Calculated properties

When the dissociation of adsorbed CCO into adsorbed C2 and O on Ir(111) is calculated with harmonic transition-state theory on r2SCAN+rVV10//rev-vdW-DF2 (remark: the same calculation in rev-vdW-DF2 missed its lab check on barriers), the log10 of the forward rate constant in s⁻¹ (200 °C) is -20.8, the log10 of the forward rate constant in s⁻¹ (300 °C) is -15.1, the log10 of the forward rate constant in s⁻¹ (400 °C) is -11.1 and the log10 of the backward rate constant in s⁻¹ (300 °C, per site at unit coverages) is -3.5. When the reaction NHNH* → 2 NH* on N-terminated ε-TaN(10-11) is calculated with harmonic transition-state theory on rev-vdW-DF2 (remark: this method missed its lab check on barriers), the log10 of the forward rate constant in s⁻¹ (200 °C) is 4.6, the log10 of the forward rate constant in s⁻¹ (300 °C) is 6.2, the log10 of the forward rate constant in s⁻¹ (400 °C) is 7.3, the log10 of the backward rate constant in s⁻¹ (300 °C, per site at unit coverages) is -12.4 and the log10 of the reaction probability per collision from the gas (300 °C) is 0.0. When the dissociation of adsorbed CH₂NH₂ into adsorbed CHNH₂ and H on W(110) is calculated with harmonic transition-state theory on RPBE//rev-vdW-DF2, the log10 of the forward rate constant in s⁻¹ (200 °C) is 8.1, the log10 of the forward rate constant in s⁻¹ (300 °C) is 9.0, the log10 of the forward rate constant in s⁻¹ (400 °C) is 9.6 and the log10 of the backward rate constant in s⁻¹ (300 °C, per site at unit coverages) is 4.6. We ran harmonic transition-state theory on r2SCAN+rVV10//rev-vdW-DF2 on the reaction Al(CH3CH(CH2)CH3)(acac)* → Al(acac)* + CH3CH(CH2)CH3* on Al-terminated θ-CuAl2(001) (acac: acetylacetonate) (remark: the same calculation in rev-vdW-DF2 missed its lab check on barriers) and found that its log10 of the forward rate constant in s⁻¹ (200 °C) is -1.5, its log10 of the forward rate constant in s⁻¹ (300 °C) is 1.3 and its log10 of the forward rate constant in s⁻¹ (400 °C) is 3.2. We ran harmonic transition-state theory on r2SCAN+rVV10//rev-vdW-DF2 on the reaction CH2CC* + O* → CHCC* + OH* on Mo(110) (remark: the same calculation in rev-vdW-DF2 missed its lab check on barriers) and found that its log10 of the forward rate constant in s⁻¹ (200 °C, per site at unit coverages) is -1.8, its log10 of the forward rate constant in s⁻¹ (300 °C, per site at unit coverages) is 0.8, its log10 of the forward rate constant in s⁻¹ (400 °C, per site at unit coverages) is 2.6 and its log10 of the backward rate constant in s⁻¹ (300 °C, per site at unit coverages) is 6.5. When Al(CH₃)₃F* → Al(CH₃)₂F* + CH₃* on Rh(111) is calculated with harmonic transition-state theory on optB88-vdW//rev-vdW-DF2 (remark: the same calculation in rev-vdW-DF2 missed its lab check on barriers; a bond is so stretched that an adsorbate may be little more than its pieces; a pose with a barely broken bond is lower; the path may not begin at the reactant's pose; DFT didn't follow the whole path), the log10 of the forward rate constant in s⁻¹ (200 °C) is 9.6, the log10 of the forward rate constant in s⁻¹ (300 °C) is 9.9 and the log10 of the forward rate constant in s⁻¹ (400 °C) is 10.1. We ran harmonic transition-state theory on rev-vdW-DF2 on the reaction CHCHCCHCHC* + O* → CCHCHCCHC* + OH* on Ru(10-11) (remark: this method missed its lab check on barriers) and found that its log10 of the forward rate constant in s⁻¹ (200 °C, per site at unit coverages) is -1.8, its log10 of the forward rate constant in s⁻¹ (300 °C, per site at unit coverages) is 0.8, its log10 of the forward rate constant in s⁻¹ (400 °C, per site at unit coverages) is 2.7 and its log10 of the backward rate constant in s⁻¹ (300 °C, per site at unit coverages) is 1.3. When CH₃CC* → CH₂CC* + H* on Al/Ir-terminated IrAl(110) is calculated with harmonic transition-state theory on RPBE//rev-vdW-DF2, the log10 of the forward rate constant in s⁻¹ (200 °C) is 3.1, the log10 of the forward rate constant in s⁻¹ (300 °C) is 4.8, the log10 of the forward rate constant in s⁻¹ (400 °C) is 6.0 and the log10 of the backward rate constant in s⁻¹ (300 °C, per site at unit coverages) is 5.7. When the reaction Ni(iPr-dad)2* + O* → Ni(CH3CH(CH3)NCHCHNC(CH3)CH3)(iPr-dad)* + OH* on Ni(111) (iPr-dad: 1,4-diisopropyl-1,4-diazabutadiene) is calculated with harmonic transition-state theory on optB88-vdW//rev-vdW-DF2 (remark: the same calculation in rev-vdW-DF2 missed its lab check on barriers; a lower minimum lies just before the saddle), the log10 of the forward rate constant in s⁻¹ (200 °C, per site at unit coverages) is 9.6, the log10 of the forward rate constant in s⁻¹ (300 °C, per site at unit coverages) is 9.9 and the log10 of the forward rate constant in s⁻¹ (400 °C, per site at unit coverages) is 10.1. When the dissociation of adsorbed SiClN(CH₃)₂ into adsorbed N(CH₃)₂ and SiCl on the Si-terminated TaSi₂(10-12) surface is calculated with harmonic transition-state theory on r2SCAN+rVV10//rev-vdW-DF2 (remark: the same calculation in rev-vdW-DF2 missed its lab check on barriers), the log10 of the forward rate constant in s⁻¹ (200 °C) is 8.5, the log10 of the forward rate constant in s⁻¹ (300 °C) is 9.3, the log10 of the forward rate constant in s⁻¹ (400 °C) is 9.9 and the log10 of the backward rate constant in s⁻¹ (300 °C, per site at unit coverages) is 6.9. We ran harmonic transition-state theory on RPBE//rev-vdW-DF2 on SiF₃CH₃(ads) → SiF₂CH₃(ads) + F(ads) on Si-terminated tetragonal MoSi₂(112) (remark: the reactant is unbound in this method, so this means little) and found that its log10 of the forward rate constant in s⁻¹ (200 °C) is -1.8, its log10 of the forward rate constant in s⁻¹ (300 °C) is 0.6 and its log10 of the forward rate constant in s⁻¹ (400 °C) is 2.3. When the reaction C2* → 2 C* on Si-terminated C49-TiSi2(021) (axes a < c < b) is calculated with harmonic transition-state theory on optB88-vdW//rev-vdW-DF2 (remark: the same calculation in rev-vdW-DF2 missed its lab check on barriers), the log10 of the forward rate constant in s⁻¹ (200 °C) is 4.9, the log10 of the forward rate constant in s⁻¹ (300 °C) is 6.4, the log10 of the forward rate constant in s⁻¹ (400 °C) is 7.5 and the log10 of the backward rate constant in s⁻¹ (300 °C, per site at unit coverages) is -2.6. When the elementary step *SiI₂N(C(CH₃)(NCH(CH₃)₂))(CH(CH₃)₂) → *SiIN(C(CH₃)(NCH(CH₃)₂))(CH(CH₃)₂) + *I on the Co/Si termination of CoSi(100) is calculated with harmonic transition-state theory on r2SCAN+rVV10//rev-vdW-DF2 (remark: the same calculation in rev-vdW-DF2 missed its lab check on barriers; close to its periodic image, so may depend on the cell's size; no saddle, as the path falls straight to the products; the slab's lower magnetic state isn't used), the log10 of the forward rate constant in s⁻¹ (200 °C) is 13.0, the log10 of the forward rate constant in s⁻¹ (300 °C) is 13.1, the log10 of the forward rate constant in s⁻¹ (400 °C) is 13.1 and the log10 of the backward rate constant in s⁻¹ (300 °C, per site at unit coverages) is 5.9. When the reaction Ni(CH2CHCH2)(Cp)* → Ni(CH2CHCH2)* + (Cp)* on Ni/Si-terminated NiSi(111) precovered with 2.6 Si per nm² (lateral cell area: 1.16 nm²) is calculated with harmonic transition-state theory on RPBE//rev-vdW-DF2 (remark: DFT didn't follow the whole path; may be too fast, as any rise to the separated fragments isn't counted), the log10 of the forward rate constant in s⁻¹ (200 °C) is 3.3, the log10 of the forward rate constant in s⁻¹ (300 °C) is 5.0, the log10 of the forward rate constant in s⁻¹ (400 °C) is 6.3 and the log10 of the reaction probability per collision from the gas (300 °C) is -10.0. When the reaction SiHF₂(a) → SiF₂(a) + H(a) on δ-Ni₂Si(100), Ni termination, b < a < c axis convention is calculated with harmonic transition-state theory on RPBE//rev-vdW-DF2, the log10 of the forward rate constant in s⁻¹ (200 °C) is 10.0, the log10 of the forward rate constant in s⁻¹ (300 °C) is 10.7 and the log10 of the forward rate constant in s⁻¹ (400 °C) is 11.2. We ran harmonic transition-state theory on rev-vdW-DF2 on the reaction PtF6* + SiI3* → PtF5* + SiFI3* on Si-terminated PtSi(011) (axes b < a < c) (remark: this method missed its lab check on barriers; a pose with a barely broken bond is lower; no saddle, as the path falls straight to the products; further bonds break past the saddle) and found that its log10 of the forward rate constant in s⁻¹ (200 °C, per site at unit coverages) is 13.0, its log10 of the forward rate constant in s⁻¹ (300 °C, per site at unit coverages) is 13.1, its log10 of the forward rate constant in s⁻¹ (400 °C, per site at unit coverages) is 13.1 and its log10 of the backward rate constant in s⁻¹ (300 °C, per site at unit coverages) is 3.6.